First-principles data

* K₂MgMnBr₆ (potassium magnesium manganese bromide) in P2₁/c: r²SCAN+U+rVV10 average volume of potassium atoms by Bader partitioning 21.1 Å^3, average volume of magnesium atoms by Bader partitioning 6.0 Å^3, average volume of manganese atoms by Bader partitioning 12.3 Å^3, average volume of bromine atoms by Bader partitioning 37.2 Å^3
* AlSCl in C2/m: r²SCAN+rVV10 average volume of aluminum atoms by Bader partitioning 5.0 Å^3, average volume of sulfur atoms by Bader partitioning 33.2 Å^3, average volume of chlorine atoms by Bader partitioning 32.8 Å^3
* Pr₂ZnMnO₆ (praseodymium zinc manganese oxide) in C2/m: r²SCAN+U average volume of praseodymium atoms by Bader partitioning 16.4 Å^3, average volume of zinc atoms by Bader partitioning 7.9 Å^3, average volume of manganese atoms by Bader partitioning 6.5 Å^3, average volume of oxygen atoms by Bader partitioning 11.6 Å^3
* intermetallic Ba₃Rh₂Zn₄ in C2/m: DFT (r2SCAN) average volume of barium atoms by Bader partitioning 28.3 Å^3, average volume of rhodium atoms by Bader partitioning 29.7 Å^3, average volume of zinc atoms by Bader partitioning 23.3 Å^3
* Pd6CuGa5 in P2/m: DFT (r2SCAN) average volume of palladium atoms by Bader partitioning 16.6 Å^3, average volume of copper atoms by Bader partitioning 11.6 Å^3, average volume of gallium atoms by Bader partitioning 11.9 Å^3
* intermetallic La₄FeBi₂ in I4/mmm: r²SCAN+rVV10 average volume of lanthanum atoms by Bader partitioning 25.6 Å^3, average volume of iron atoms by Bader partitioning 18.9 Å^3, average volume of bismuth atoms by Bader partitioning 48.9 Å^3
* Na2LiPbBr5 in Cmc21: r²SCAN+rVV10 average volume of sodium atoms by Bader partitioning 10.6 Å^3, average volume of lithium atoms by Bader partitioning 3.7 Å^3, average volume of lead atoms by Bader partitioning 25.1 Å^3, average volume of bromine atoms by Bader partitioning 41.7 Å^3
* Tl₂Ra₂Ca₃Cu₄O₁₂ in I4/mmm: r²SCAN+U average volume of thallium atoms by Bader partitioning 19.1 Å^3, average volume of radium atoms by Bader partitioning 25.4 Å^3, average volume of calcium atoms by Bader partitioning 11.1 Å^3, average volume of copper atoms by Bader partitioning 10.9 Å^3, average volume of oxygen atoms by Bader partitioning 13.2 Å^3
* Rb3Sn2I5Br2 in I4/mmm: r²SCAN+rVV10 average volume of rubidium atoms by Bader partitioning 33.9 Å^3, average volume of tin atoms by Bader partitioning 23.2 Å^3, average volume of iodine atoms by Bader partitioning 53.7 Å^3, average volume of bromine atoms by Bader partitioning 49.7 Å^3
* intermetallic Hf₂FeNi in P4/mmm: DFT (r2SCAN) average volume of hafnium atoms by Bader partitioning 14.2 Å^3, average volume of iron atoms by Bader partitioning 17.1 Å^3, average volume of nickel atoms by Bader partitioning 17.6 Å^3
* Cs₃MoF₆ (cesium molybdenum fluoride) in Fm3̄m: r²SCAN+U average volume of cesium atoms by Bader partitioning 36.9 Å^3, average volume of molybdenum atoms by Bader partitioning 12.6 Å^3, average volume of fluorine atoms by Bader partitioning 17.3 Å^3
* intermetallic ZrNbAl₂ in P4/mmm: DFT (r2SCAN) average volume of zirconium atoms by Bader partitioning 15.7 Å^3, average volume of niobium atoms by Bader partitioning 20.1 Å^3, average volume of aluminum atoms by Bader partitioning 17.9 Å^3
* intermetallic ScZr₃Zn₄ in P4/mmm: DFT (r2SCAN) average volume of scandium atoms by Bader partitioning 12.1 Å^3, average volume of zirconium atoms by Bader partitioning 17.1 Å^3, average volume of zinc atoms by Bader partitioning 20.9 Å^3
* intermetallic Ta₄Mo₃ in I4/mmm: DFT (r2SCAN) average volume of tantalum atoms by Bader partitioning 16.1 Å^3, average volume of molybdenum atoms by Bader partitioning 17.8 Å^3
* K4Ce3PuS8 in R-3m: r²SCAN+rVV10 average volume of potassium atoms by Bader partitioning 21.2 Å^3, average volume of cerium atoms by Bader partitioning 20.6 Å^3, average volume of plutonium atoms by Bader partitioning 20.8 Å^3, average volume of sulfur atoms by Bader partitioning 34.3 Å^3
* intermetallic WMo₄ in C2/m: DFT (r2SCAN) average volume of tungsten atoms by Bader partitioning 16.8 Å^3, average volume of molybdenum atoms by Bader partitioning 15.4 Å^3
* V₂CrPtN (vanadium chromium platinum nitride) in P4/mmm: DFT (r2SCAN) average volume of vanadium atoms by Bader partitioning 9.4 Å^3, average volume of chromium atoms by Bader partitioning 9.9 Å^3, average volume of platinum atoms by Bader partitioning 23.1 Å^3, average volume of nitrogen atoms by Bader partitioning 9.3 Å^3
* LaCuMgSe3 in P21/m: DFT (r2SCAN) average volume of lanthanum atoms by Bader partitioning 21.7 Å^3, average volume of copper atoms by Bader partitioning 13.1 Å^3, average volume of magnesium atoms by Bader partitioning 6.1 Å^3, average volume of selenium atoms by Bader partitioning 32.4 Å^3
* LaSc₄Si₄ (lanthanum scandium silicide) in P2₁2₁2₁: DFT (r2SCAN) average volume of lanthanum atoms by Bader partitioning 22.7 Å^3, average volume of scandium atoms by Bader partitioning 12.4 Å^3, average volume of silicon atoms by Bader partitioning 28.6 Å^3
* intermetallic ScNiIrSn in F4̄3m: DFT (r2SCAN) average volume of scandium atoms by Bader partitioning 9.8 Å^3, average volume of nickel atoms by Bader partitioning 14.1 Å^3, average volume of iridium atoms by Bader partitioning 22.9 Å^3, average volume of tin atoms by Bader partitioning 17.2 Å^3
* Ca2Ag12Ga5 in R-3m: DFT (r2SCAN) average volume of calcium atoms by Bader partitioning 15.1 Å^3, average volume of silver atoms by Bader partitioning 20.3 Å^3, average volume of gallium atoms by Bader partitioning 16.8 Å^3
* Pa₆NpN₁₂ (protactinium neptunium nitride) in R3̄: DFT (r2SCAN) average volume of protactinium atoms by Bader partitioning 16.4 Å^3, average volume of neptunium atoms by Bader partitioning 15.2 Å^3, average volume of nitrogen atoms by Bader partitioning 13.4 Å^3
* AgAuSb₄ (silver gold antimonide) in P2₁/c: r²SCAN+rVV10 average volume of silver atoms by Bader partitioning 20.2 Å^3, average volume of gold atoms by Bader partitioning 23.8 Å^3, average volume of antimony atoms by Bader partitioning 26.8 Å^3
* WO₂IBr in Cc: r²SCAN+rVV10 average volume of tungsten atoms by Bader partitioning 10.6 Å^3, average volume of oxygen atoms by Bader partitioning 14.1 Å^3, average volume of iodine atoms by Bader partitioning 41.8 Å^3, average volume of bromine atoms by Bader partitioning 35.7 Å^3
* SrPt2B2C in I4/mmm: DFT (r2SCAN) average volume of strontium atoms by Bader partitioning 15.8 Å^3, average volume of platinum atoms by Bader partitioning 19.1 Å^3, average volume of boron atoms by Bader partitioning 5.2 Å^3, average volume of carbon atoms by Bader partitioning 16.4 Å^3
* WCoB in P21/m: DFT (r2SCAN) average volume of tungsten atoms by Bader partitioning 12.5 Å^3, average volume of cobalt atoms by Bader partitioning 9.6 Å^3, average volume of boron atoms by Bader partitioning 8.3 Å^3
* Ba₂ThZrS₆ (barium thorium zirconium sulfide) in P2₁/c: r²SCAN+rVV10 average volume of barium atoms by Bader partitioning 27.2 Å^3, average volume of thorium atoms by Bader partitioning 20.4 Å^3, average volume of zirconium atoms by Bader partitioning 12.4 Å^3, average volume of sulfur atoms by Bader partitioning 30.9 Å^3
* C₄H₁₂N₆O₄S₂ in C2/c: r²SCAN+rVV10 average volume of carbon atoms by Bader partitioning 7.1 Å^3, average volume of hydrogen atoms by Bader partitioning 2.0 Å^3, average volume of oxygen atoms by Bader partitioning 19.0 Å^3, average volume of nitrogen atoms by Bader partitioning 14.0 Å^3, average volume of sulfur atoms by Bader partitioning 25.2 Å^3
* C2H3N in P21/c: r²SCAN+rVV10 average volume of carbon atoms by Bader partitioning 9.7 Å^3, average volume of hydrogen atoms by Bader partitioning 5.7 Å^3, average volume of nitrogen atoms by Bader partitioning 21.1 Å^3
* NdIr2 in Fd-3m: DFT (r2SCAN) average volume of neodymium atoms by Bader partitioning 17.2 Å^3, average volume of iridium atoms by Bader partitioning 19.4 Å^3
* intermetallic NiCuGa₆ in Cmmm: DFT (r2SCAN) average volume of nickel atoms by Bader partitioning 13.2 Å^3, average volume of copper atoms by Bader partitioning 13.2 Å^3, average volume of gallium atoms by Bader partitioning 17.0 Å^3
* HfZrNiP (hafnium zirconium nickel phosphide) in P2₁/m: DFT (r2SCAN) average volume of hafnium atoms by Bader partitioning 14.2 Å^3, average volume of zirconium atoms by Bader partitioning 14.6 Å^3, average volume of nickel atoms by Bader partitioning 17.1 Å^3, average volume of phosphorus atoms by Bader partitioning 19.7 Å^3